Simulation summary

Crystal, Case, Theory, Remark, Result
bare (110) face of tungsten, "reaction C4H9S* → C4H9* + S* at a full inhibitor layer of butanethiol (bound by BuSH → C4H9S* + ½ H2; 6.1 per nm²), simulation cell cross-section 1.48 nm²", transition-state theory on r2SCAN+rVV10, "this method missed its lab check on layers' densities and losses; the loss may only thin the layer; the product can fall back, so it assumes a further step that takes 1 s; the products may lie far above their lowest places; with estimated vibrations", "lg(r_net / s⁻¹) per site, competing pathways excluded, T = 150 °C 5.0; lg(r_net / s⁻¹) per site, competing pathways excluded, T = 250 °C 4.0; lg(r_net / s⁻¹) per site, competing pathways excluded, T = 350 °C 3.3; lg(r_net / s⁻¹) per site, competing pathways excluded, T = 450 °C 2.8"
bare Ru(0001), "reaction [C4H9S]* + TiI4 → I* + [C4H9S]TiI3 at a full inhibitor layer of butanethiol (bound by BuSH → C4H9S* + ½ H2; 5.7 per nm²), less one molecule per cell,, 1.57 nm² cell, gas at 10 Pa", transition-state theory on optB88-vdW//r2SCAN+rVV10, "not checked against measurements; from a constrained structure, not a true saddle; the adsorbed precursor is ionized, so this holds only at about one per cell; the products lie above the transition state; the separated products may be too high; the top may be a constrained point on the way into the layer; with estimated vibrations", "lg(r_net / s⁻¹) per site, competing pathways excluded, T = 250 °C -1.6; lg(r_net / s⁻¹) per site, competing pathways excluded, T = 400 °C -1.4; lg(r_net / s⁻¹) per site, competing pathways excluded, T = 550 °C -1.3"